Task: estimate the r2SCAN meta-GGA result for Bi substituting for Te in cinnabar CdTe [P3121] (1 in 12).
Answer: calculated widest gap near the Fermi level 0.333 eV and calculated gap between filled and empty levels 0.000 eV
When undoped CdTe (F-43m) is measured, the band gap is 1.45 eV (298 K).

Q: What does r²SCAN+rVV10 give for a neutral Ni vacancy in Sr2NiCu [R3m] (28-atom cell, from the pure elements)?
A: The defect formation energy is 0.30 eV.

Q: What does SOGGA give for monoclinic Mo2WS4Te2 [Cm]?
A: The calculated band gap is 0.81 eV.

Task: estimate the r2SCAN meta-GGA result for the Pd(Cu) defect in orthorhombic CuLaO3 [Imma] (1/8 substitution).
Answer: density of states within about 0.4 eV of the Fermi level 0.244 states/eV per atom